Computed values

| Formula | Symmetry | System | Theory | Mean nearest-neighbour (NN) spacing [Å] | z_max − z_min of the slab's atomic positions [Å] | Shortest interatomic distance d_min [Å] |
|---|---|---|---|---|---|---|
| (11-20) ordered GaP0.2As0.8 surface | R3m | 4.0 Å film | DFT (PBE) | 2.395 | 2.575 | 2.311 |